{"compound": "NbAl12", "space_group": "Im-3", "system": "(001) surface, 11.4 Å film", "method": "LDA", "remark": "doubtful: it includes the strain energy of another functional's geometry", "specific surface energy [J m⁻²]": 1.29}
{"compound": "Na2MgSn", "space_group": "P63/mmc", "system": "(10-10) surface, 13.0 Å film", "method": "PW91", "remark": "doubtful: it includes the strain energy of another functional's geometry", "specific surface energy [J m⁻²]": 0.69}